Calculated properties

r²SCAN gives NiPd7 in Fm-3m a modulus of rigidity of 62.0 GPa, a Young's modulus E of 167 GPa, a Poisson's ratio (μ) of 0.35, a mass density of 11.4 g/cc, a bulk modulus B of 181 GPa and a universal anisotropy index A^U of 0.81.